Simulation summary

AcYO2Se (P4mm), calculated at 300 K / r2SCAN meta-GGA / median mean free path of heat carriers 99 nm / median group velocity of heat-carrying phonons 2.4 km/s / median phonon lifetime (heat-carrying modes) 36 ps
CuSm2RbS4 (Cmcm), calculated at 300 K / r2SCAN meta-GGA / median mean free path of heat carriers 35 nm / median group velocity of heat-carrying phonons 2.1 km/s / median phonon lifetime (heat-carrying modes) 14 ps
CrMnAsO6 (P4_2nm), calculated at 600 K / r²SCAN+U / median mean free path of heat carriers 38 nm / median group velocity of heat-carrying phonons 4.6 km/s / median phonon lifetime (heat-carrying modes) 7.2 ps
Y4Al2O9 (P21/c), at 600 K / r2SCAN meta-GGA / median mean free path of heat carriers 21 nm / median group velocity of heat-carrying phonons 3.6 km/s / median phonon lifetime (heat-carrying modes) 5.2 ps
Fe14O15 (P-1), calculated at 300 K / r²SCAN+U / median mean free path of heat carriers 41 nm / median group velocity of heat-carrying phonons 3.2 km/s / median phonon lifetime (heat-carrying modes) 10 ps
Ba2YbB2O6Cl (P2_1/m), calculated at 300 K / r2SCAN meta-GGA / median mean free path of heat carriers 21 nm / median group velocity of heat-carrying phonons 2.1 km/s / median phonon lifetime (heat-carrying modes) 7.5 ps
Sr4PbI4 (C2/m), at 300 K / r²SCAN+rVV10 / median mean free path of heat carriers 24 nm / median group velocity of heat-carrying phonons 1.3 km/s / median phonon lifetime (heat-carrying modes) 15 ps
ordered Ta0.5Nb0.5ON (C2/m), calculated at 300 K / r2SCAN meta-GGA / median mean free path of heat carriers 41 nm / median group velocity of heat-carrying phonons 3.0 km/s / median phonon lifetime (heat-carrying modes) 9.7 ps